At the optB86b-vdW on r²SCAN geometries level, Si impurity in niobium (space group Im-3m) (remark: the same calculation in r2SCAN missed its lab check) shows an equilibrium interstitial diffusion activation energy Q, measured from its lowest-energy site of 3.04 eV. At the PBEsol on r²SCAN geometries level, Mo impurity in zirconium nitride (space group Fm-3m) (rich limits set by the pure elements or spontaneous vacancies, ignoring other compounds) (remark: not checked against measurements) shows an equilibrium activation energy for diffusion by the interstitial mechanism, relative to its most stable site (Zr-rich limit) of 8.59 eV and an equilibrium activation energy for diffusion by the interstitial mechanism, relative to its most stable site (N-rich limit) of 11.56 eV. According to r2SCAN, dissolved Ag in TiC (space group Fm-3m) (rich limits set by the pure elements or spontaneous vacancies, ignoring other compounds) (remark: not checked against measurements) has an equilibrium activation energy for diffusion by the interstitial mechanism, relative to its most stable site (Ti-rich limit) of 7.24 eV and an equilibrium activation energy for diffusion by the interstitial mechanism, relative to its most stable site (C-rich limit) of 6.44 eV. At the optB86b-vdW on r²SCAN geometries level, Al impurity in Ta4N5 (space group I4/m) (rich limits set by the pure elements or spontaneous vacancies, ignoring other compounds) (remark: not checked against measurements) shows an equilibrium activation energy for diffusion by the interstitial mechanism, relative to its most stable site (Ta-rich limit) of 4.89 eV and an equilibrium activation energy for diffusion by the interstitial mechanism, relative to its most stable site (N-rich limit) of 7.15 eV. According to r2SCAN, dissolved Mo in Ta4N3 (space group I4/mmm) (an ordered alloy, rich limits set by the pure elements or spontaneous vacancies, ignoring other compounds) (remark: not checked against measurements; this route is in doubt) has an equilibrium activation energy for diffusion by the interstitial mechanism, relative to its most stable site (Ta-rich limit) of 10.15 eV and an equilibrium activation energy for diffusion by the interstitial mechanism, relative to its most stable site (N-rich limit) of 10.44 eV. According to optB86b-vdW on r²SCAN geometries, Cu impurity in tungsten carbide (space group P-6m2) (rich limits set by the pure elements or spontaneous vacancies, ignoring other compounds) (remark: not checked against measurements) has an equilibrium activation energy for diffusion by the interstitial mechanism, relative to its most stable site (W-rich limit) of 5.41 eV and an equilibrium activation energy for diffusion by the interstitial mechanism, relative to its most stable site (C-rich limit) of 5.90 eV. At the RPBE on r²SCAN geometries level, Co impurity in hafnium (space group P63/mmc) (remark: the same calculation in r2SCAN missed its lab check; this route is in doubt) shows an equilibrium interstitial diffusion activation energy Q, measured from its lowest-energy site of 0.63 eV. At the r2SCAN level, Cu impurity in zirconium diboride (space group P6/mmm) (rich limits set by the pure elements or spontaneous vacancies, ignoring other compounds) (remark: not checked against measurements; may not be converged with the cell's size; this route is in doubt) shows an equilibrium activation energy for diffusion by the interstitial mechanism, relative to its most stable site (Zr-rich limit) of 8.31 eV and an equilibrium activation energy for diffusion by the interstitial mechanism, relative to its most stable site (B-rich limit) of 7.36 eV.